Computed values

formula, space group, experiment, functional, remark, net spin moment [μB per atom]
orthorhombic perovskite SmRhO₃, -, -, r2SCAN, 4f moments left out, 0.0
CdIn₄P₄S, "R3m, rhombohedral", -, r2SCAN, -, 0.0
L10 NiPt, "P4/mmm, tetragonal", "NiPt (disordered, Fm-3m): saturation moment per atom 0.25 μB (disordered, vibrating sample magnetometer)", r2SCAN, -, 0.7
LaCuW₂O₈, "P1̄, triclinic", -, r2SCAN, -, 0.0
Zr₃TeCl₇, "P3̄m1, trigonal", -, r2SCAN+rVV10, the magnetic order is undecided, 0.3
Cu2HgSiSeS3, Cm, -, r2SCAN, -, 0.0
HgCdS2, P-4m2, -, r2SCAN+rVV10, -, 0.0
Sc₂Ge₂O₇, "P2₁/c, monoclinic", -, r2SCAN+rVV10, -, 0.0
CrO, "P4₂/mmc, tetragonal", -, r2SCAN, -, 0.0
Fe₁₁Ru₅, "P4/mmm, tetragonal", -, r2SCAN, -, 2.2
Sc₃HfTa₂N₆, "Cmcm, orthorhombic", -, r2SCAN, -, 0.0
LaAsO₃, "P2₁/m, monoclinic", -, HSE06, -, 0.0